formula & space group & functional & result \\
\hline
Sc$_{3}$IrIn$_{2}$ & Cmmm, no. 65 & r2SCAN & bulk resistivity times mean free path along the axis where the product is largest 44.0 ×10⁻¹⁶ Ω m² \\
Y$_{4}$BiPSe$_{2}$ & P2/m, no. 10 & r²SCAN+rVV10 & bulk resistivity times mean free path along the axis where the product is largest 29.2 ×10⁻¹⁶ Ω m² \\
La2GeSi3 & Imm2 & r2SCAN & bulk resistivity times mean free path along the axis where the product is largest 16.3 ×10⁻¹⁶ Ω m² \\
Ca$_{2}$Cu$_{5}$Zn$_{12}$ & R-3m, no. 166 & r2SCAN & bulk resistivity times mean free path along the axis where the product is largest 16.5 ×10⁻¹⁶ Ω m² \\
Hf2NiAg3 & P4mm & r2SCAN & bulk resistivity times mean free path along the axis where the product is largest 143 ×10⁻¹⁶ Ω m² \\
SrMgNi$_{8}$Sn$_{4}$ & I422, no. 97 & r2SCAN & bulk resistivity times mean free path along the axis where the product is largest 22.7 ×10⁻¹⁶ Ω m² \\
MgRh$_{3}$O$_{6}$ & P2/m, no. 10 & r2SCAN & bulk resistivity times mean free path along the axis where the product is largest 45.9 ×10⁻¹⁶ Ω m²; current spin polarization -7 % \\
Rh$_{5}$AgGa$_{4}$ & P4/mmm, no. 123 & r2SCAN & bulk resistivity times mean free path along the axis where the product is largest 31.0 ×10⁻¹⁶ Ω m² \\
Sr8Pd5Pt & I-4 & r2SCAN & bulk resistivity times mean free path along the axis where the product is largest 34.3 ×10⁻¹⁶ Ω m² \\
AuBi$_{3}$ & P2$_{1}$/m, no. 11 & r²SCAN+rVV10 & bulk resistivity times mean free path along the axis where the product is largest 23.4 ×10⁻¹⁶ Ω m² \\
Ti$_{3}$O & Cmmm, no. 65 & r2SCAN & bulk resistivity times mean free path along the axis where the product is largest 25.4 ×10⁻¹⁶ Ω m² \\
LaNbGe & I4/mmm, no. 139 & r2SCAN & bulk resistivity times mean free path along the axis where the product is largest 64.1 ×10⁻¹⁶ Ω m² \\
YCuPO & P4/nmm, no. 129 & r2SCAN & bulk resistivity times mean free path along the axis where the product is largest 234 ×10⁻¹⁶ Ω m² \\
La5Sb3Br & P63/mcm & r²SCAN+rVV10 & bulk resistivity times mean free path along the axis where the product is largest 55.4 ×10⁻¹⁶ Ω m² \\
TiPd$_{5}$In$_{4}$ & P4/mmm, no. 123 & r2SCAN & bulk resistivity times mean free path along the axis where the product is largest 57.1 ×10⁻¹⁶ Ω m² \\
Y$_{4}$TiIr$_{5}$ & P4/mmm, no. 123 & r2SCAN & bulk resistivity times mean free path along the axis where the product is largest 23.1 ×10⁻¹⁶ Ω m² \\
ZrTiSi$_{4}$ & Amm2, no. 38 & r2SCAN & bulk resistivity times mean free path along the axis where the product is largest 57.3 ×10⁻¹⁶ Ω m² \\
Mg$_{16}$CuAl$_{12}$ & Cm, no. 8 & r2SCAN & bulk resistivity times mean free path along the axis where the product is largest 20.2 ×10⁻¹⁶ Ω m² \\
La$_{3}$RuGe$_{2}$ & Pnma, no. 62 & r2SCAN & bulk resistivity times mean free path along the axis where the product is largest 150 ×10⁻¹⁶ Ω m² \\
WCo$_{5}$ & P-62m, no. 189 & r2SCAN & bulk resistivity times mean free path along the axis where the product is largest 10.5 ×10⁻¹⁶ Ω m²; current spin polarization 11 % \\
Sr2RhPtIn4 & Amm2 & r2SCAN & bulk resistivity times mean free path along the axis where the product is largest 26.3 ×10⁻¹⁶ Ω m² \\
NbMn$_{4}$P$_{2}$ & P4$_{2}$/mnm, no. 136 & r2SCAN & bulk resistivity times mean free path along the axis where the product is largest 27.9 ×10⁻¹⁶ Ω m² \\
Ag$_{2}$GaSn & P4/mmm, no. 123 & r2SCAN & bulk resistivity times mean free path along the axis where the product is largest 10.8 ×10⁻¹⁶ Ω m² \\
SrCuAgGe2 & I-4m2 & r2SCAN & bulk resistivity times mean free path along the axis where the product is largest 16.7 ×10⁻¹⁶ Ω m² \\
Y$_{2}$Al$_{3}$ & Immm, no. 71 & r2SCAN & bulk resistivity times mean free path along the axis where the product is largest 33.7 ×10⁻¹⁶ Ω m²; current spin polarization -7 % \\
Sr$_{2}$Cr$_{2}$O$_{5}$N & P4/mmm, no. 123 & r²SCAN+U & bulk resistivity times mean free path along the axis where the product is largest 232 ×10⁻¹⁶ Ω m² \\
Sc2TiCu & P4/mmm & r2SCAN & bulk resistivity times mean free path along the axis where the product is largest 17.8 ×10⁻¹⁶ Ω m² \\
RhPt3Ga & Cmcm & r2SCAN & bulk resistivity times mean free path along the axis where the product is largest 46.8 ×10⁻¹⁶ Ω m² \\
Ti$_{3}$Pd$_{4}$Sn$_{2}$ & P-3m1, no. 164 & r2SCAN & bulk resistivity times mean free path along the axis where the product is largest 42.9 ×10⁻¹⁶ Ω m²; current spin polarization 41 % \\
Cu$_{3}$Mn$_{3}$Te$_{2}$O$_{16}$ & Cm, no. 8 & r²SCAN+U & bulk resistivity times mean free path along the axis where the product is largest 762 ×10⁻¹⁶ Ω m²; current spin polarization 100 % \\
NbS$_{2}$ (niobium disulfide) & P6$_{3}$mc, no. 186 & r²SCAN+rVV10 & bulk resistivity times mean free path along the axis where the product is largest 105 ×10⁻¹⁶ Ω m²; current spin polarization 39 % \\
AlSnSe & R-3m, no. 166 & r²SCAN+rVV10 & bulk resistivity times mean free path along the axis where the product is largest 221 ×10⁻¹⁶ Ω m² \\